Calculated properties

crystal; symmetry; system; functional; result
Al2SeF4; P2/m; -; r2SCAN+rVV10; cell volume per atom 14.9 Å³ per atom
chalcopyrite BeSiAs2; I-42d; -; hybrid DFT (HSE06); "computed lowest direct bandgap 1.66 eV; computed energy gap including spin-orbit interaction 1.56 eV"
ReN2; Fd-3m; -; hybrid DFT (HSE06); computed band gap 0.00 eV
SnZrGe; P2_1/m; -; DFT (r2SCAN); cell volume per atom 24.1 Å³ per atom
Ba8Sc2Cr4Hf5Ge2V2O20; P4/mmm; double counting: following, bands: pbesol, kelvin: 600; PBEsol+DMFT at 600 K, paramagnetic; "PM-state E_gap (DMFT) 0.0 eV; DMFT quasiparticle mass enhancement m*/mb 2.46; Sommerfeld coefficient γ per formula unit from DMFT 80.3 mJ/(mol K²); DMFT persistent local moment 1.50 μB; instantaneous local moment (DFT+DMFT) 2.55 μB"
W2Cr2O9; R-3c; -; DFT (r2SCAN); bulk modulus 204 GPa
Bi2UO6; P-3m1; (01-11) surface; DFT (r2SCAN); VBM depth below vacuum 6.14 eV
ZrTa5C2; P21/m; no spin; DFT (r2SCAN); cell volume per atom 15.4 Å³ per atom